Computed values

Q: What does r²SCAN give for an O atom (bonded to 1 In and 2 Ga; 2.59 Å from the defect) at interstitial H (charge -1; as H on metal; nearest metals Ga at 1.7 Å, Zn at 1.8 Å, Ga at 3.1 Å, In at 3.4 Å and In at 3.5 Å) in amorphous InGaZnO4 of low density (4.75 g/cm³) (remark: such values missed their lab check; a learned potential made the glass; usually not the lowest form at this charge)?
A: The quadrupole coupling C_Q of ¹⁷O is 4.42 MHz and the field-gradient asymmetry η is 0.57.